Simulation summary

At the r2SCAN+rVV10 level, the reaction O-[C3H9Si]* + InCp → O-In* + [C3H9Si]C5H5 (InCp = (cyclopentadienyl)indium) at a full inhibitor layer of (dimethylamino)trimethylsilane (bound by SiMe3(NMe2) + H* → SiC3H9* + C2H7N; 2.8 per nm²) on non-crystalline SiO2 with 4.1 surface OH groups per square nanometer (simulation cell cross-section 1.45 nm²) (remark: one patch of a glass that a learned potential made; the slab has a lower form) shows a partial charge of the reacting O atom at the transition state from Bader analysis of -1.59 e, a partial charge of the reacting Si atom at the transition state from Bader analysis of 2.85 e, a partial charge of the reacting In atom at the transition state from Bader analysis of 0.78 e and a partial charge of the reacting C atom at the transition state from Bader analysis of -0.39 e.